PbCl2 in Fm-3m / r2SCAN meta-GGA / energy gain upon hole self-trapping 0.69 eV / position of the hole polaron level relative to the valence band edge 2.51 eV
KNO2 in Imm2 / r2SCAN meta-GGA / energy gain upon hole self-trapping 1.43 eV / position of the hole polaron level relative to the valence band edge 3.05 eV
BaHfB2O6 in R-3 / r2SCAN meta-GGA / energy gain upon hole self-trapping 0.75 eV / position of the hole polaron level relative to the valence band edge 2.02 eV
TaRbO3 in Pm-3m / r2SCAN meta-GGA / energy gain upon hole self-trapping 0.40 eV / position of the hole polaron level relative to the valence band edge 1.42 eV
RbAu(IO3)4 in C2 / r2SCAN meta-GGA / energy gain upon hole self-trapping 0.72 eV / position of the hole polaron level relative to the valence band edge 2.09 eV
PbAs2O6 in P-31m / r2SCAN meta-GGA (remark: no self-trapped carrier was found) / energy gain upon hole self-trapping 0.00 eV
RbGaMo2O8 in P-3m1 / r2SCAN meta-GGA / energy gain upon hole self-trapping 0.54 eV / position of the hole polaron level relative to the valence band edge 1.49 eV
calcite-type AlBO3 / r2SCAN+rVV10 / energy gain upon hole self-trapping 0.61 eV / position of the hole polaron level relative to the valence band edge 1.88 eV